First-principles data

At the DFT (r2SCAN) level, an O atom (bonded to 2 Ga and 1 Zn; 3.81 Å from the defect) at an O vacancy (charge +2; the missing O was bonded to 1 In and 3 Zn; nearest metals Zn at 2.1 Å, In at 2.2 Å, Zn at 2.7 Å, Zn at 2.8 Å and Ga at 3.3 Å) in low-density non-crystalline InGaZnO₄ (mass density 5.53 g/cm³) (remark: such values missed their lab check; a learned potential made the glass) shows a quadrupole coupling C_Q of ¹⁷O of 5.25 MHz and a field-gradient asymmetry η of 0.57.